DFT results

formula & case & theory & remark & common logarithm of the fraction of sites occupied by the intact molecule at equilibrium at 400 °C, disregarding reactions \\
\hline
bare W(110) & WOCl4 adsorbed on a full inhibitor layer of aniline (bound by aniline → C6H6N* + ½ H2; 2.7 per nm²), less one molecule per cell,, 1.48 nm² cell, gas at 10 Pa & transition-state theory on rev-vdW-DF2//r²SCAN+rVV10 & not checked against measurements; with estimated vibrations & 0.0 \\